formula & space group & system & theory & result & expt. \\
\hline
ordered Cd$_{0.75}$Zn$_{0.25}$S$_{0.75}$Te$_{0.25}$ & Pm, No. 6 & under biaxial strain of -1% in the (010) plane & GGA-PBEsol & frequency of the lowest Γ-point optical mode (negative values denote imaginary frequencies) 39.26 cm^-1 & - \\
AgCuZnSiSe$_4$ & I-4, No. 82 & - & r²SCAN & frequency of the lowest Γ-point optical mode (negative values denote imaginary frequencies) 42.75 cm^-1; lattice thermal conductivity (κ$_{xx}$ + κ$_{yy}$ + κ$_{zz}$)/3 at room temperature 1.535 W m-1 K-1; phonon thermal conductivity perpendicular to the c-axis at room temperature 1.552 W m-1 K-1; κ$_L$ along the c axis at room temperature 1.502 W m-1 K-1; directionally averaged lattice thermal conductivity at room temperature without isotope scattering 1.544 W m-1 K-1 & - \\
Rb3TeO3F3 & R3 & - & r2SCAN+D4 & frequency of the lowest Γ-point optical mode (negative values denote imaginary frequencies) 48.71 cm^-1; average high-frequency dielectric constant 2.403; isotropically averaged refractive index n(λ → ∞) 1.550; birefringence (n$_e$ − n$_o$) -0.013 & - \\
scandium aluminum nitride Sc$_5$AlN$_6$ & P2/m, No. 10 & - & GGA-PBEsol & frequency of the lowest Γ-point optical mode (negative values denote imaginary frequencies) 177.6 cm^-1 & - \\
Pd2In3 & P-3m1 & - & HSE03 & frequency of the lowest Γ-point optical mode (negative values denote imaginary frequencies) 88.65 cm^-1 & - \\
ordered In$_{0.8}$Ga$_{0.2}$P$_{0.2}$As$_{0.8}$ & R3m, No. 160 & - & r²SCAN & frequency of the lowest Γ-point optical mode (negative values denote imaginary frequencies) 34.46 cm^-1 & - \\
gold aluminum selenide AuAlSe$_2$ & R-3m, No. 166 & keeping the AuAlS$_2$ lattice & r²SCAN & frequency of the lowest Γ-point optical mode (negative values denote imaginary frequencies) 40.60 cm^-1; average high-frequency dielectric constant 8.072; isotropically averaged refractive index n(λ → ∞) 2.841; birefringence (n$_e$ − n$_o$) 0.378 & - \\
Ti$_2$SnS$_3$Se$_3$ & P3m1, No. 156 & keeping the Hf$_2$SnS$_3$Se$_3$ lattice & rVV10 & frequency of the lowest Γ-point optical mode (negative values denote imaginary frequencies) 17.40 cm^-1 & - \\
ZrPtSe2Te2 & P3m1 & - & r2SCAN+rVV10 & frequency of the lowest Γ-point optical mode (negative values denote imaginary frequencies) 26.92 cm^-1 & - \\
LiZrCu$_4$ intermetallic & F-43m, No. 216 & - & PET-MAD-S 1.6 (machine-learned potential) & frequency of the lowest Γ-point optical mode (negative values denote imaginary frequencies) 120.2 cm^-1 & - \\
lead tin telluride Pb$_4$SnTe$_5$ & R-3m, No. 166 & - & GFN1-xTB (tight binding) & frequency of the lowest Γ-point optical mode (negative values denote imaginary frequencies) 41.39 cm^-1 & - \\
ordered KAgSe$_{0.5}$Te$_{0.5}$ & P-6m2, No. 187 & - & MACE-MPA-0 (machine-learned potential) & frequency of the lowest Γ-point optical mode (negative values denote imaginary frequencies) 32.55 cm^-1 & - \\
thallium palladium mercury chloride Tl$_2$PdHgCl$_6$ & C2/m, No. 12 & - & r²SCAN & frequency of the lowest Γ-point optical mode (negative values denote imaginary frequencies) 27.50 cm^-1; average high-frequency dielectric constant 4.029; isotropically averaged refractive index n(λ → ∞) 2.007 & - \\
YWO4 & Cmmm & -2% biaxial strain in the (001) plane & PET-OMAD-S (machine-learned potential) & frequency of the lowest Γ-point optical mode (negative values denote imaginary frequencies) -67.52 cm^-1 & - \\
ordered Hf$_{0.2}$Ti$_{0.8}$S$_{0.8}$Se$_{1.2}$ & P3m1, No. 156 & uniaxially strained by -3.6% along [1-100], zero transverse strain & r2SCAN+D3(BJ) & frequency of the lowest Γ-point optical mode (negative values denote imaginary frequencies) 16.22 cm^-1 & - \\
LiAlSe2 & P-3m1 & - & PET-OMAD-S (machine-learned potential) & frequency of the lowest Γ-point optical mode (negative values denote imaginary frequencies) 128.8 cm^-1 & - \\
NbAl intermetallic & Fd-3m, No. 227 & - & SevenNet-0 (machine-learned potential) & frequency of the lowest Γ-point optical mode (negative values denote imaginary frequencies) 115.9 cm^-1 & - \\
SO$_3$ & P2$_1$/c, No. 14 & - & rVV10 & frequency of the lowest Γ-point optical mode (negative values denote imaginary frequencies) 47.25 cm^-1 & - \\
zirconium sulfide ZrS$_2$ & P6$_3$mc, No. 186 & under biaxial strain of -3% in the (0001) plane & BEEF-vdW & frequency of the lowest Γ-point optical mode (negative values denote imaginary frequencies) 15.29 cm^-1 & - \\
moissanite-6H (SiC) & - & P = 5 GPa & GGA-PBEsol & frequency of the lowest Γ-point optical mode (negative values denote imaginary frequencies) 139.8 cm^-1; lattice thermal conductivity (κ$_{xx}$ + κ$_{yy}$ + κ$_{zz}$)/3 at room temperature 402.2 W m-1 K-1; phonon thermal conductivity perpendicular to the c-axis at room temperature 457.1 W m-1 K-1; κ$_L$ along the c axis at room temperature 292.5 W m-1 K-1; directionally averaged lattice thermal conductivity at room temperature without isotope scattering 458.0 W m-1 K-1 & SiC (6H, P63mc) at ambient pressure: thermal conductivity = 4.9 W/(cm K) (300 K), thermal conductivity = 490 W/(m K) (single crystal, in the basal plane, 300 K, high purity), thermal conductivity = 273 W/(m K) (single crystal, along c, 300 K, semi-insulating) \\
AuCuIn4 & P4/mmm & +1% biaxial strain in the (110) plane, other dimensions held & GGA-PBEsol & frequency of the lowest Γ-point optical mode (negative values denote imaginary frequencies) 64.80 cm^-1 & - \\
L10 TaIr & - & - & r²SCAN & frequency of the lowest Γ-point optical mode (negative values denote imaginary frequencies) 124.4 cm^-1 & - \\
YInSTe & R3m, No. 160 & - & HSE & frequency of the lowest Γ-point optical mode (negative values denote imaginary frequencies) 53.88 cm^-1 & - \\
La$_3$O$_4$Br & P4/mmm, No. 123 & - & GGA-PBEsol & frequency of the lowest Γ-point optical mode (negative values denote imaginary frequencies) 28.48 cm^-1; average high-frequency dielectric constant 4.528; isotropically averaged refractive index n(λ → ∞) 2.128; birefringence (n$_e$ − n$_o$) -0.167 & - \\